Calculated properties

ScRhGe in P-62m by DFT (r2SCAN) -> bulk elastic modulus 154 GPa
Mg4Po3Se in I-42m by DFT (r2SCAN) -> ΔHf -0.94 eV atom⁻¹
Mg21Ta10N30 in P1 by DFT (r2SCAN) -> ΔHf -1.27 eV atom⁻¹
Ga2SiO5(110) slab in Pnnm by DFT (r2SCAN) -> surface energy σ 0.67 J m-2
Cu16ZnGa6ZrB8S32 in I-4 by r²SCANh -> ΔHf -0.63 eV atom⁻¹
Cu2CdSiS4 in I-42m, interstitial hydrogen atom by r²SCAN, against HSE06's band edges -> donor energy level below the bottom of the conduction band 0.94 eV, acceptor charge transition level referenced to the VBM 1.37 eV, depth of the defect's deepest level from the nearer band edge 0.94 eV, formation energy of interstitial H⁺ with the Fermi level at the valence band maximum 0.76 eV
CaSiN2 in Pbca by r²SCAN+rVV10 -> ΔHf -1.50 eV atom⁻¹
TlCdB5O10 in P21/c by DFT (r2SCAN) -> calculated band gap 1.88 eV
BaNi2P4(100) slab in Fddd, no spin by DFT (r2SCAN) -> surface energy σ 0.74 J m-2
(COS)(CO2)5 in Pc, nitrogen atom occupying an oxygen lattice site by r²SCAN+rVV10, against HSE06's band edges -> acceptor charge transition level referenced to the VBM 4.07 eV, depth of the defect's deepest level from the nearer band edge 2.06 eV, acceptor-related emission peak energy 1.60 eV, defect capture barrier Eb (classical) 1.38 eV
U5Ge3 in I4/mcm by DFT (PBEsol) -> ΔHf -0.07 eV atom⁻¹; vs experimental value: U5Ge3 (P63/mcm): formation enthalpy -56.2 kcal/mol (298 K)
Ba2TaAs3 in Pnma, no spin by r²SCAN+rVV10 -> calculated density 6.00 g/cm³, cohesive energy (E_coh) 4.76 eV atom⁻¹
CdZnSeS in R3m by G0W0@r²SCAN (with r²SCAN's spin-orbit coupling added) -> calculated direct QP gap (G₀W₀+SOC) 1.85 eV, calculated energy of the minimum direct gap above Eg in G₀W₀ with SO coupling 0.00 eV
Ca14Ti13H2O39 in Pm by r²SCAN+U -> volume 11.6 Å³ per atom
K2TiAs2 in Ibam by DFT (r2SCAN) -> magnetic moment per atom 0.00 μB per atom
ZnSCl2 in C2, ion: Mn2+ by r²SCAN+U, scaled to measurement -> r2SCAN+U-derived photon energy of Mn(II) emission 2.43 eV
GeAs in C2/m by r²SCANh -> magnetic moment per atom 0.00 μB per atom
Sc4Mo12N21(11-24) slab in P-62m by DFT (r2SCAN) -> surface energy σ 2.45 J m-2
BaSr2BiI3(10-11) slab in P3121 by DFT (r2SCAN) -> surface energy σ 0.24 J m-2
HfMo6S14Br6Cl6 in R-3m by r²SCAN+D4 -> ΔHf -0.94 eV atom⁻¹
Th5N4H8 in C2/c by DFT (r2SCAN) -> magnetic moment per atom 0.00 μB per atom
KSr15MgAl7Nb8O46(O2) in Cm by DFT (r2SCAN) -> volume 12.0 Å³ per atom
NiCuZnGa in F-43m by DFT (r2SCAN) -> ΔHf -0.21 eV atom⁻¹
BiVO4 in I41/acd by DFT (r2SCAN) -> bulk elastic modulus 75 GPa; vs experimental value: BiVO4 (C2/c): bulk modulus 150 GPa
Ir8Pd3Hg3CdGa3Al6 in Pmm2 by DFT (r2SCAN) -> volume 15.1 Å³ per atom
BaCa7Cu8N8 in I-4m2 by DFT (r2SCAN) -> calculated density 4.57 g/cm³, energy relative to competing phases 34 meV atom⁻¹, cohesive energy (E_coh) 4.19 eV atom⁻¹
LiAgSiS3 in P21/c, phosphorus atom occupying a sulfur lattice site by the study of a defect (r²SCAN+rVV10, along one configuration coordinate) -> Huang-Rhys factor of the defect 6.6
Tl8TiO6(11-23) slab in R-3 by r²SCAN+rVV10 -> surface energy σ 0.32 J m-2
Zr27CuC26 in Fm-3m, no spin by DFT (r2SCAN) -> ΔHf -0.94 eV atom⁻¹
V4W3MoO22 in P1 by r²SCAN+rVV10 -> calculated density 5.25 g/cm³, cohesive energy (E_coh) 6.14 eV atom⁻¹
Pt3Ag2 in Cmcm by DFT (r2SCAN) -> calculated density 16.73 g/cm³, energy relative to competing phases 34 meV atom⁻¹, cohesive energy (E_coh) 4.59 eV atom⁻¹, total density of states (TDOS) at EF 0.71 per eV per atom
ThB4O8 in Pnma by hybrid DFT (HSE06) -> ΔHf -2.86 eV atom⁻¹